| crystal | case | functional | remark | result |
|---|---|---|---|---|
| the gas-phase dissociation RuMeCl3⁺ → RuCl3⁺ + CH3 | - | ωB97M-V//ωB97X-D3(BJ) | not checked against measurements | dissociation energy at 0 K 2.52 eV |
| α-cristobalite SiO$_2$(101) surface with 4.9 single silanol groups/nm² | reaction O-H* + TiF4 → O-TiF3* + HF (first ligand exchange), simulation box cross-sectional area: 1.63 nm2 | rev-vdW-DF2//r²SCAN+rVV10 | r2SCAN+rVV10 missed its lab check on barriers | activation barrier (from the adsorbed state) 0.70 eV; transition-state energy (relative to the separated reactants) -0.08 eV; reverse barrier (from the adsorbed products) 0.51 eV; overall barrier (largest rise from any state to a later one, desorption included) 0.84 eV |
| substitutional defect Os_Mo in an unsupported 2H-MoSe$_2$ sheet one monolayer thick | - | r²SCAN+rVV10 + spin-orbit coupling | such values missed their lab check | transition level above valence band (+2/+1) -0.21 eV; transition level below conduction band (+2/+1) 1.67 eV; transition level relative to the vacuum level (+2/+1) -5.69 eV; transition level above valence band (+1/0) 0.56 eV; transition level below conduction band (+1/0) 0.90 eV; transition level relative to the vacuum level (+1/0) -4.92 eV |
| P21/c monoclinic phase of HfO$_2$ with Ga dopants on 9.38% of cation sites and P co-dopants on 9.38% | no applied stress, one SQS realization with cell contents Hf$_{26}$Ga$_3$P$_3$O$_{64}$ | hybrid DFT (HSE06) | - | mean static permittivity (at fixed strain) 17.2; lowest principal static permittivity (at fixed strain) 14.6; middle principal static permittivity (at fixed strain) 16.1; highest principal static permittivity (at fixed strain) 20.7 |
| amorphous ternary oxide containing gallium and zinc in a mole ratio of 1 to 1 | O atom (bonded to 2 Ga and 2 Zn; 3.66 Å from the defect) at interstitial H (charge +1; as a hydroxyl; nearest metals Ga at 2.2 Å, Zn at 2.4 Å, Zn at 2.5 Å, Zn at 2.6 Å and Ga at 2.7 Å) | LAK on r²SCAN geometries | such values missed their lab check; a learned potential made the glass | quadrupole coupling C_Q of ¹⁷O 3.09 MHz |
| SiF$_3$-N(SiH$_3$)$_2$ + H2O reaction in aqueous solution (Si–N cleavage, silicon nitride cluster model) | microsolvated by 3 additional waters, in pure water, associative channel | ωB97M-V/SMD//B3LYP-D4 | this method missed its lab check; ωB97M-V's Si-N barriers are far below those from measured etch rates | Gibbs energy barrier at 25 °C (largest rise from the reactants or any minimum reached first) 31.1 kJ/mol; log10 of the Eyring rate per bond in s⁻¹ (25 °C, in pure water) 7.3 |
| a-InGaZnO$_4$ (low density, 5.53 g/cc) | Zn atom (bonded to 4 O; 3.43 Å from the defect) at an O vacancy (charge +2; the missing O was bonded to 1 In, 1 Ga and 1 Zn; nearest metals Ga at 1.8 Å, Zn at 1.8 Å, In at 2.2 Å, Zn at 2.8 Å and Zn at 3.3 Å) | DFT (r2SCAN) | such values missed their lab check; a learned potential made the glass | quadrupole coupling C_Q of ⁶⁷Zn 33.5 MHz; field-gradient asymmetry η 0.41 |
| gas-phase reaction AlHEt2 → AlEt2 + H | - | a collision-limit estimate on ωB97M(2)//PBE0-D3(BJ) | not checked against measurements | log10 of an upper bound on the high-pressure rate constant in s⁻¹ (200 °C) -23.1; log10 of an upper bound on the high-pressure rate constant in s⁻¹ (300 °C) -16.2; log10 of an upper bound on the high-pressure rate constant in s⁻¹ (400 °C) -11.4 |
| the gas-phase oxidative addition Ru(C2H5)Cp(CO) + Si2H6 → Ru(C2H5)(SiH3)2Cp(CO) | - | r²SCAN-D4//ωB97X-D3(BJ) | the same calculation in ωB97M-V missed its lab check on transition metals' reaction enthalpies; the bond is only partly broken in the product | reaction enthalpy at 298 K -112.6 kJ/mol |
| amorphous indium gallium zinc oxide with an atomic ratio of In:Ga:Zn = 1:2:1 | Zn atom (bonded to 4 O; 2.35 Å from the defect) at interstitial H (charge -1; as a hydroxyl; nearest metals Zn at 2.3 Å, Zn at 2.4 Å, Ga at 2.5 Å, In at 2.7 Å and In at 3.0 Å) | HSE06 on r²SCAN geometries | such values missed their lab check; a learned potential made the glass; metals trap two of the electrons, and in HSE06 such forms are almost never as stable as charge +1 | quadrupole coupling C_Q of ⁶⁷Zn 22.8 MHz |
| adsorbate-free Mo(110) | surface Mo atom (bonded to 10 Mo, and to 2 C and Ru of the adsorbate; level with the adsorbate-free surface's top heavy atom) beside reacted tricarbonyl(2,3-dimethylbutadiene)ruthenium (split into C8H10O2Ru (on Mo) and CO (on Mo)), coverage 0.89 × 10¹⁴ cm⁻² | r²SCAN+rVV10 | other products may be lower | shortest bond length Mo-Mo 2.62 Å; longest bond length Mo-Mo 3.30 Å; shortest bond length Mo-C (to the adsorbate) 2.17 Å; longest bond length Mo-C (to the adsorbate) 2.29 Å; bond length Mo-Ru (to the adsorbate) 2.53 Å |
| iPrOH adsorbed on Si0.5Ge0.5(100), with OH on each dimer's Si and H on its Ge, on alternate sides of the row | adsorbed without dissociation, 0.82/nm² | ωB97M-V//r²SCAN+rVV10 | not checked against measurements; one random arrangement of the alloy | adsorption energy (negative if bound) -0.78 eV |